First-principles data

PBE gives an aluminum substitutional on nickel (site 6 of 6) in ordered PtNi3Ge0.5Si3.5 in Pm (16.7% Al-doped) a lattice parameter along the a axis of 5.123 angstrom, a b lattice parameter of 3.603 angstrom, a lattice parameter c of 12.11 angstrom, an average of the 10 shortest interatomic distances from the doping site of 2.710 angstrom and a ΔV/V (per-atom volumes) of 5.622 %.
PBEsol gives InPtSc in P31m a lattice parameter along the a axis of 7.560 angstrom and a lattice parameter c of 3.446 angstrom.
PBEsol predicts that a hydrogen substitutional on fluorine (next to 2 Hf and 1 Ti) in ordered Hf0.5Ti0.5NF in Pm (site fraction 1/8) has a lattice parameter along the a axis of 4.761 angstrom, a b lattice parameter of 3.206 angstrom, a lattice parameter c of 4.854 angstrom, an average of the 3 shortest interatomic distances from the doping site of 2.215 angstrom and a ΔV/V (per-atom volumes) of -0.441 %.
LDA predicts that ordered Ta0.5Nb0.5N in Imm2 has a lattice parameter along the a axis of 2.863 angstrom, a b lattice parameter of 2.863 angstrom, a lattice parameter c of 10.14 angstrom, a density of 12.06 g cm⁻³, an average nearest-neighbor distance of 2.188 angstrom and a shortest nearest-neighbor distance of 2.183 angstrom.
PBEsol predicts that rock-salt CaSe in Fm-3m has a lattice parameter along the a axis of 5.876 angstrom, a density of 3.897 g cm⁻³, an average nearest-neighbor distance of 2.938 angstrom and a mean Se–neighbor distance (6 nearest neighbors) of 2.938 angstrom. Experimentally, it has a = 5.91 Å (rocksalt) and a density of 3.82 g/cm³.
PBE gives ordered GeS0.5Te0.5 in Cm a lattice parameter along the a axis of 7.470 angstrom, a b lattice parameter of 4.030 angstrom, a lattice parameter c of 6.892 angstrom, a density of 5.155 g cm⁻³, an average nearest-neighbor distance of 2.601 angstrom and a ∠(a, c) of the conventional cell of 108.8 deg.
PBE gives a tin substitutional on zirconium (site 3 of 3) in ordered Hf0.125Zr0.875N in I4/mmm (14.3% Sn-doped) a lattice parameter along the a axis of 4.619 angstrom, a lattice parameter c of 18.60 angstrom, an average of the 6 shortest interatomic distances from the doping site of 2.337 angstrom and a ΔV/V (per-atom volumes) of 2.689 %.
r2SCAN gives W substituting for Bi in K2BiNbO6 in Fm-3m (1 in 4) a lattice parameter along the a axis of 8.181 angstrom, an average of the 6 shortest interatomic distances from the doping site of 1.963 angstrom and a ΔV/V (per-atom volumes) of 0.840 %.